{"formula": "Cu4 K1 S3", "sg": "P4/mmm", "case": "(100) surface, top layer a half-occupied layer of Cu2S2, then KCu2S", "xc": "r2SCAN", "direction-averaged surface stress (tensile positive) [N/m]": 0.1}
{"formula": "Mg2 O3 Zn1", "sg": "Cmc21", "case": "Va(O) defect, site 4a at 0 0.33 0.89", "xc": "r2SCAN with HSE06 band edges", "remark": "further charges may be stable", "(+2/+1) thermodynamic transition level above the valence band edge [eV]": 2.00, "(+2/+1) thermodynamic transition level below the conduction band edge [eV]": 2.29, "(+1/0) thermodynamic transition level above the valence band edge [eV]": 2.27, "(+1/0) thermodynamic transition level below the conduction band edge [eV]": 2.03}
{"formula": "Pt1 Se1", "sg": "P42/mmc", "case": "(101) surface, top layer Se, then 2 Pt", "xc": "r2SCAN", "surface relaxation Δz of the outer Se atoms (relative to the slab center, outward positive) [Å]": -0.12}
{"formula": "Ba1 Cu6 Ge2 S8", "sg": "Pbcm", "case": "vanadium substitutional on copper, site 8e at 0.05 0.0 0.63", "xc": "r2SCAN with HSE06 band edges", "remark": "further charges may be stable", "(+2/+1) thermodynamic transition level above the valence band edge [eV]": 0.50, "(+2/+1) thermodynamic transition level below the conduction band edge [eV]": 1.59, "(+1/-1) thermodynamic transition level above the valence band edge [eV]": 1.70, "(+1/-1) thermodynamic transition level below the conduction band edge [eV]": 0.39, "(-1/-2) thermodynamic transition level above the valence band edge [eV]": 2.07, "(-1/-2) thermodynamic transition level below the conduction band edge [eV]": 0.02}
{"formula": "pyrochlore-type scandium disilicate", "case": "Va(Si) defect", "xc": "r2SCAN with HSE06 band edges", "remark": "further charges may be stable", "(+1/0) thermodynamic transition level above the valence band edge [eV]": 1.14, "(+1/0) thermodynamic transition level below the conduction band edge [eV]": 4.53, "(0/-3) thermodynamic transition level above the valence band edge [eV]": 2.03, "(0/-3) thermodynamic transition level below the conduction band edge [eV]": 3.65, "(-3/-4) thermodynamic transition level above the valence band edge [eV]": 2.32, "(-3/-4) thermodynamic transition level below the conduction band edge [eV]": 3.36}
{"formula": "white tin (tin)", "case": "Sc in dilute solid solution", "xc": "r2SCAN", "remark": "it replaces Sn", "solution energy relative to the elemental solute [eV]": -0.48, "volume change [Å³ per solute atom]": -3.2, "maximum binding energy between the solute and a neighbouring vacancy [eV]": 0.29}
{"formula": "layered hexagonal MgMoN2", "case": "H(i) defect, in the growth that favours it most", "xc": "r2SCAN with HSE06 band edges", "remark": "further charges may be stable", "defect formation energy of the +1 charge state for EF at the valence band edge [eV]": 2.64, "defect formation energy of the -1 charge state for EF at the valence band edge [eV]": 5.17}
{"formula": "IrGa3", "sg": "P42/mnm", "case": "(111) surface, ending in Ga over half a plane of Ga and 2 Ga, from the bulk band edges", "xc": "HSE06", "IP [eV]": 4.43}